Q: What does r2SCAN meta-GGA give for PdCuTe<sub>2</sub>Se<sub>2</sub> (No. 3) (4 + 4 superlattice)?
A: The density of states within about 0.4 eV of the Fermi level is 0.439 states/eV per atom.